{"formula": "Ru(Me-amd)(CO)2 adsorbed on Ru(10-15) precovered with 23.6 B per nm²", "case": "1.69 nm² cell, Me-amd: N,N'-dimethylacetamidinate", "xc": "RPBE//rev-vdW-DF2", "remark": "the same calculation in rev-vdW-DF2 missed its lab check on clean surfaces; the search may have missed a lower arrangement of the layer; it binds differently on the clean surface", "E_ads − E_ads(clean surface), positive if weaker [eV]": 0.06}
{"formula": "BH3 adsorbed on Mo(110) precovered with 10.7 O per nm²", "case": "1.12 nm² cell", "xc": "optB88-vdW//rev-vdW-DF2", "remark": "the same calculation in rev-vdW-DF2 missed its lab check on clean surfaces; the layer rearranges into a higher form than its reference, and a lower one may exist; the layer has a lower arrangement that the search missed", "E_ads − E_ads(clean surface), positive if weaker [eV]": 0.82}